Calculated properties

We ran DFT (PBEsol) on spinel magnesium orthogermanate (+3% [001] uniaxial strain) and found that its energy relative to the unstrained cell is 5.577 meV/atom and its uniaxial stress, positive in tension is 6.192 GPa. We ran PET-OMAD-S (machine-learned potential) on Al6P2AsSb3 (#156) (biaxially strained by +1.5% in the (11-20) plane) and found that its energy relative to the unstrained cell is 4.150 meV/atom and its mean in-plane stress, positive in tension is 1.746 GPa.